Computed values

missing oxygen atom in an amorphous InGaZnO<sub>4</sub> network quenched at 270 K/ps, O–(2 In, 1 Zn) sites, mean value by DFT (r2SCAN) (remark: a learned potential made the glass; not checked against measurements) -> relative site energy versus the average O site (q = +2) -0.06 eV
a-In-Ga-Zn-O (In:Ga:Zn = 2:1:2) containing an H_i defect, O–(1 In, 3 Zn) sites, mean value by DFT (r2SCAN) (remark: a learned potential made the glass; not checked against measurements) -> relative site energy versus the average O site (q = +1) -0.15 eV
oxygen vacancy in amorphous In–Ga–Zn–O (In:Ga:Zn = 4:2:3), O–(1 Ga, 3 Zn) sites, mean value by DFT (r2SCAN) (remark: a learned potential made the glass; not checked against measurements) -> relative site energy versus the average O site (q = +2) 0.40 eV
interstitial H in amorphous In-Ga-O with an In/Ga atomic ratio of 2/1, O–(2 In, 2 Ga) sites, mean value by DFT (r2SCAN) (remark: a learned potential made the glass; not checked against measurements) -> relative site energy versus the average O site (q = +1) 0.17 eV
oxygen vacancy in amorphous In–Ga–Zn–O (In:Ga:Zn = 2:1:3), average for O sites with 1 In, 1 Ga and 2 Zn nearest neighbors by DFT (r2SCAN) (remark: a learned potential made the glass; not checked against measurements) -> relative site energy versus the average O site (q = +2) -0.02 eV
interstitial H in amorphous In-Ga-O with an In/Ga atomic ratio of 1/2, mean value for oxygen sites that each bond to 3 indium atoms by DFT (r2SCAN) (remark: a learned potential made the glass; not checked against measurements) -> relative site energy versus the average O site (q = +1) -0.23 eV